Computed values

Mo(111) with adsorbed AlCl₃ by detailed balance with unit sticking on RPBE//rev-vdW-DF2 (remark: the same calculation in rev-vdW-DF2 missed its lab check on binding energies) => log10 of the thermal desorption rate constant k$_{des}$ in s⁻¹ at 200 °C -12.9, log10 of the thermal desorption rate constant k$_{des}$ in s⁻¹ at 300 °C -7.7, log10 of the thermal desorption rate constant k$_{des}$ in s⁻¹ at 400 °C -4.2
CH3CH2CH2CH3 adsorbed on Si-terminated tetragonal WSi2(112) by detailed balance with unit sticking on r2SCAN+rVV10//rev-vdW-DF2 (remark: the same calculation in rev-vdW-DF2 missed its lab check on binding energies) => log10 of the thermal desorption rate constant k$_{des}$ in s⁻¹ at 200 °C 11.6, log10 of the thermal desorption rate constant k$_{des}$ in s⁻¹ at 300 °C 12.1, log10 of the thermal desorption rate constant k$_{des}$ in s⁻¹ at 400 °C 12.5
SiH$_{4}$ on the (10$\bar{1}$1) surface of ruthenium by detailed balance with unit sticking on rev-vdW-DF2 (remark: this method missed its lab check on binding energies; some starts fell apart, so it may be short-lived) => log10 of the thermal desorption rate constant k$_{des}$ in s⁻¹ at 200 °C -9.1, log10 of the thermal desorption rate constant k$_{des}$ in s⁻¹ at 300 °C -5.0, log10 of the thermal desorption rate constant k$_{des}$ in s⁻¹ at 400 °C -2.2
C$_{2}$H$_{6}$ on the (110) surface of tungsten by detailed balance with unit sticking on optB88-vdW//rev-vdW-DF2 (remark: the same calculation in rev-vdW-DF2 missed its lab check on binding energies) => log10 of the thermal desorption rate constant k$_{des}$ in s⁻¹ at 200 °C 11.3, log10 of the thermal desorption rate constant k$_{des}$ in s⁻¹ at 300 °C 11.7, log10 of the thermal desorption rate constant k$_{des}$ in s⁻¹ at 400 °C 12.0
CH3N(CH3)CH2CHCH2 adsorbed on Ni/Si-terminated NiSi(111) by detailed balance with unit sticking on rev-vdW-DF2 (remark: this method missed its lab check on binding energies) => log10 of the thermal desorption rate constant k$_{des}$ in s⁻¹ at 200 °C -4.3, log10 of the thermal desorption rate constant k$_{des}$ in s⁻¹ at 300 °C -0.1, log10 of the thermal desorption rate constant k$_{des}$ in s⁻¹ at 400 °C 2.9
SiO adsorbed on Rh(211) by detailed balance with unit sticking on r2SCAN+rVV10//rev-vdW-DF2 (remark: the same calculation in rev-vdW-DF2 missed its lab check on binding energies; the slab's lower magnetic state isn't used) => log10 of the thermal desorption rate constant k$_{des}$ in s⁻¹ at 200 °C -31.8, log10 of the thermal desorption rate constant k$_{des}$ in s⁻¹ at 300 °C -23.4, log10 of the thermal desorption rate constant k$_{des}$ in s⁻¹ at 400 °C -17.5
BH$_{2}$N(C(CH$_{3}$)(NCH(CH$_{3}$)$_{2}$))(CH(CH$_{3}$)$_{2}$)/Co(0001) by detailed balance with unit sticking on r2SCAN+rVV10//rev-vdW-DF2 (remark: the same calculation in rev-vdW-DF2 missed its lab check on binding energies) => log10 of the thermal desorption rate constant k$_{des}$ in s⁻¹ at 200 °C -7.8, log10 of the thermal desorption rate constant k$_{des}$ in s⁻¹ at 300 °C -2.9, log10 of the thermal desorption rate constant k$_{des}$ in s⁻¹ at 400 °C 0.6
cyclo[CH(CH$_{3}$)CH$_{2}$CH$_{2}$CH$_{2}$CH$_{2}$]* on Ir(211) by detailed balance with unit sticking on rev-vdW-DF2 (remark: this method missed its lab check on binding energies) => log10 of the thermal desorption rate constant k$_{des}$ in s⁻¹ at 200 °C 7.3, log10 of the thermal desorption rate constant k$_{des}$ in s⁻¹ at 300 °C 8.9, log10 of the thermal desorption rate constant k$_{des}$ in s⁻¹ at 400 °C 10.0